Computed values

We ran r2SCAN+rVV10 on rescaled rev-vdW-DF2 geometries on subsurface N_i in ScSi(010) (Sc termination) (cell axes with c < a < b, N density 1.7 nm⁻², best site 2.15 to 4.3 Å into the slab) (remark: the same calculation in rev-vdW-DF2 missed its lab check on pure metals; run without spin, though it may be magnetic) and found that its energy change on absorbing one nitrogen atom from NH3 gas, leaving 3/2 H2 in the gas phase (negative if energy is released) is -0.14 eV.